Computed values

Q: What does r2SCAN give for a Ge–Si defect pair (Ge_Zr–Si_Zr) in monoclinic zirconia (charge -2, C1 symmetry, local vibrational mode: the 2nd highest of 3) (remark: the structure may be metastable in r2SCAN)?
A: The share of the mode's kinetic energy (on the defect's Si) is 0.32, the share of the mode's kinetic energy (on an O 1.64 Å from the defect's Si) is 0.32, the share of the mode's kinetic energy (on an O 1.63 Å from the defect's Si) is 0.26 and the share of the mode's kinetic energy (on an O 1.68 Å from the defect's Si) is 0.04.

Task: estimate the r2SCAN result for a Mg–Si defect pair (Mg_In–Si_In) in cubic indium phosphide (space group F-43m, #216) (charge 0, Cs symmetry, local vibrational mode: the 5th highest of 12 found about its light atoms) (remark: further local modes may be missing; may lie within the host's longitudinal optical band).
Answer: share of the mode's kinetic energy (on the defect's Mg) 0.33, share of the mode's kinetic energy (on a P 2.54 Å from the defect's Mg) 0.21, share of the mode's kinetic energy (on a P 2.51 Å from the defect's Mg, the higher in share of 2 such) 0.11, share of the mode's kinetic energy (on a P 2.51 Å from the defect's Mg, the lower in share of 2 such) 0.11 and angle of the motion from a ⟨100⟩ direction (for the defect's Mg) 26 degrees

Q: What does r2SCAN give for Si on In's site next to Zn on In's site in bixbyite In2O3 (space group Ia-3) (charge 0, C1 symmetry, local vibrational mode: the 3rd highest of 4 found about its light atoms) (remark: the structure may be metastable in r2SCAN)?
A: The share of the mode's kinetic energy (on an O 1.69 Å from the defect's Si, the higher in share of 2 such) is 0.45, the share of the mode's kinetic energy (on the defect's Si) is 0.31, the share of the mode's kinetic energy (on an O 1.69 Å from the defect's Si, the lower in share of 2 such) is 0.10, the share of the mode's kinetic energy (on an O 1.66 Å from the defect's Si) is 0.05 and the angle of the motion from a ⟨110⟩ direction (for the defect's Si) is 14 degrees.

Task: estimate the r2SCAN result for a N–F defect pair (N_Ge–F_i) in germanium-I (at the measured lattice, charge 0, C1 but nearly Cs symmetry, local vibrational mode: the 4th highest of 4) (remark: the structure may be metastable in r2SCAN).
Answer: share of the mode's kinetic energy (on the defect's N) 0.81, share of the mode's kinetic energy (on a Ge 1.79 Å from the defect's F) 0.07, share of the mode's kinetic energy (on the defect's F) 0.06 and angle of the motion from a ⟨111⟩ direction (for the defect's N) 4 degrees

Q: What does r2SCAN give for a Mg–N defect pair (Mg_Al–N_O) in theta-alumina (space group C2/m, #12) (charge +1, at a 3-fold site of O, C1 symmetry, local vibrational mode: the only one, mainly a stretch of O-N)?
A: The share of the mode's kinetic energy (on the defect's N) is 0.55 and the share of the mode's kinetic energy (on an O 1.40 Å from the defect's N) is 0.41.

Q: What does r2SCAN give for Zn on Ga's site next to interstitial Be in wurtzite GaN (space group P63mc) (charge +1, Cs symmetry, local vibrational mode: the highest of 7)?
A: The share of the mode's kinetic energy (on the defect's Be) is 0.68, the share of the mode's kinetic energy (on an N 1.65 Å from the defect's Be, the higher in share of 2 such) is 0.13, the share of the mode's kinetic energy (on an N 1.65 Å from the defect's Be, the lower in share of 2 such) is 0.12 and the angle of the motion from the c axis (for the defect's Be) is 90 degrees.

Q: What does r2SCAN give for a vacancy–H defect pair (V_O–H_i) in polar orthorhombic hafnium oxide (space group Pca2_1, #29) (charge -1, at a 4-fold site of O, C1 symmetry, local vibrational mode: the 2nd highest of 3)?
A: The share of the mode's kinetic energy (on the defect's H) is 0.98.

Task: estimate the r2SCAN result for a Be–O defect pair (Be_Al–O_As) in zincblende aluminum arsenide (charge 0, C3v symmetry, local vibrational mode: the 5th highest of 7, in a phonon gap).
Answer: share of the mode's kinetic energy (on the defect's Be) 0.73 and angle of the motion from a ⟨111⟩ direction (for the defect's Be) 0 degrees

Task: estimate the r2SCAN result for a vacancy–H defect pair (V_P–H_i) in zincblende gallium phosphide (charge 0, C2v symmetry, local vibrational mode: the 3rd highest of 3, a bend or wag of H across its bonds to Ga and Ga) (remark: the cell may be too small; may depend on the cell's size and k-points).
Answer: share of the mode's kinetic energy (on the defect's H) 0.98 and angle of the motion from a ⟨110⟩ direction (for the defect's H) 1 degrees

Q: What does r2SCAN give for a S–C defect pair (S_C–C_i) in cubic diamond (carbon) (charge +2, C1 symmetry, local vibrational mode: the highest of 3 found about its light atoms, mainly a stretch of C-C)?
A: The share of the mode's kinetic energy (on the defect's C) is 0.52, the share of the mode's kinetic energy (on a C 1.30 Å from the defect's C) is 0.46 and the angle of the motion from a ⟨100⟩ direction (for the defect's C) is 17 degrees.

Q: What does r2SCAN give for a Si–vacancy defect pair (Si_La–V_O) in hexagonal lanthanum oxide (space group P-3m1, #164) (charge +3, at a 4-fold site of O, 6-fold site of O and a 4-fold site of O, C1 symmetry, local vibrational mode: the highest of 4)?
A: The share of the mode's kinetic energy (on the defect's Si) is 0.47, the share of the mode's kinetic energy (on an O 1.66 Å from the defect's Si, the higher in share of 2 such) is 0.27, the share of the mode's kinetic energy (on an O 1.66 Å from the defect's Si, the lower in share of 2 such) is 0.20, the share of the mode's kinetic energy (on an O 1.68 Å from the defect's Si) is 0.03 and the angle of the motion from the c axis (for the defect's Si) is 72 degrees.

Task: estimate the r2SCAN result for Hf on Ge's site next to Si on Ge's site in α-quartz GeO2 (space group P3121) (charge 0, C1 symmetry, local vibrational mode: the highest of 9) (remark: may lie within the host's longitudinal optical band).
Answer: share of the mode's kinetic energy (on an O 1.62 Å from the defect's Si) 0.40, share of the mode's kinetic energy (on the defect's Si) 0.27, share of the mode's kinetic energy (on an O 1.61 Å from the defect's Si) 0.18 and angle of the motion from the c axis (for the defect's Si) 62 degrees

Q: What does r2SCAN give for a N–Si defect pair (N_As–Si_Ga) in zincblende gallium arsenide (charge -1, Cs symmetry, local vibrational mode: the highest of 5, shared by the defect's Si and N)?
A: The share of the mode's kinetic energy (on the defect's N) is 0.75, the share of the mode's kinetic energy (on the defect's Si) is 0.24 and the angle of the motion from a ⟨100⟩ direction (for the defect's N) is 6 degrees.

Task: estimate the r2SCAN result for a Cl–O defect pair (Cl_Se–O_Se) in 2H-tungsten diselenide (2H polytype, at the measured lattice, charge 0, Cs symmetry, local vibrational mode: the 2nd highest of 4).
Answer: share of the mode's kinetic energy (on the defect's O) 0.95, share of the mode's kinetic energy (on a W 2.06 Å from the defect's O) 0.03 and angle of the motion from the c axis (for the defect's O) 78 degrees

Q: What does r2SCAN give for a Si–Ti defect pair (Si_C–Ti_Si) in 4H-silicon carbide (4H polytype, charge +3, Cs symmetry, local vibrational mode: the highest of 6, in a phonon gap) (remark: the ground state's spin is unsure)?
A: The share of the mode's kinetic energy (on a C 1.93 Å from the defect's Si) is 0.40, the share of the mode's kinetic energy (on the defect's Si) is 0.12, the share of the mode's kinetic energy (on a nearby C) is 0.07 and the share of the mode's kinetic energy (on a C 1.88 Å from the defect's Si) is 0.04.

Q: What does r2SCAN give for a Zr–H defect pair (Zr_Y–H_i) in C-type yttrium oxide (charge 0, C1 symmetry, local vibrational mode: the 3rd highest of 3)?
A: The share of the mode's kinetic energy (on the defect's H) is 0.93 and the angle of the motion from a ⟨111⟩ direction (for the defect's H) is 4 degrees.

Task: estimate the r2SCAN result for Ag on Zn's site next to Al on Zn's site in wurtzite ZnO (space group P63mc) (charge +1, C1 symmetry, local vibrational mode: the 2nd highest of 8, mainly a stretch of O-Al).
Answer: share of the mode's kinetic energy (on an O 1.79 Å from the defect's Al) 0.45, share of the mode's kinetic energy (on the defect's Al) 0.38, share of the mode's kinetic energy (on an O 1.80 Å from the defect's Al, the higher in share of 2 such) 0.09, share of the mode's kinetic energy (on an O 1.80 Å from the defect's Al, the lower in share of 2 such) 0.03 and angle of the motion from the c axis (for the defect's Al) 71 degrees

Task: estimate the r2SCAN result for S on As's site next to interstitial H in CuAu-I ordered InGaAs2 (space group P-4m2) (In and Ga in alternate (001) planes (the real alloy is mostly random), charge 0, Cs symmetry, local vibrational mode: the 5th highest of 5) (remark: may lie within the host's longitudinal optical band).
Answer: share of the mode's kinetic energy (on the defect's S) 0.82, share of the mode's kinetic energy (on an In 2.56 Å from the defect's S, the higher in share of 2 such) 0.05, share of the mode's kinetic energy (on an In 2.56 Å from the defect's S, the lower in share of 2 such) 0.04 and angle of the motion from the c axis (for the defect's S) 88 degrees

Q: What does r2SCAN give for Hf on Al's site next to interstitial H in rhombohedral LaAlO3 (space group R-3c) (charge 0, C1 symmetry, local vibrational mode: the 3rd highest of 3 found about its light atoms)?
A: The share of the mode's kinetic energy (on the defect's H) is 0.94, the share of the mode's kinetic energy (on an O 2.05 Å from the defect's H) is 0.03, the share of the mode's kinetic energy (on an O 2.06 Å from the defect's H) is 0.03 and the angle of the motion from the c axis (for the defect's H) is 77 degrees.

Q: What does r2SCAN give for a P–vacancy defect pair (P_Si–V_Si) in zircon-type hafnium silicate (charge 0, C1 symmetry, local vibrational mode: the highest of 2, mainly a stretch of O-O) (remark: may lie within the host's longitudinal optical band)?
A: The share of the mode's kinetic energy (on the defect's O) is 0.47, the share of the mode's kinetic energy (on an O 1.32 Å from the defect's O) is 0.43 and the angle of the motion from the c axis (for the defect's O) is 31 degrees.

Task: estimate the r2SCAN result for a N–vacancy defect pair (N_O–V_Mg) in B1 magnesium oxide (charge +1, Cs symmetry, local vibrational mode: the only one, mainly a stretch of O-N).
Answer: share of the mode's kinetic energy (on the defect's N) 0.54, share of the mode's kinetic energy (on an O 1.32 Å from the defect's N) 0.45 and angle of the motion from a ⟨110⟩ direction (for the defect's N) 9 degrees

Q: What does r2SCAN give for a N–N defect pair (N_i–N_i) in w-aluminum nitride (charge 0, C1 symmetry, local vibrational mode: the 2nd highest of 3, mainly a stretch of N-N)?
A: The share of the mode's kinetic energy (on the other of the defect's two N) is 0.60, the share of the mode's kinetic energy (on an N 1.39 Å from the defect's N) is 0.34, the share of the mode's kinetic energy (on an Al 1.81 Å from the defect's N) is 0.03 and the angle of the motion from the c axis (for the other of the defect's two N) is 76 degrees.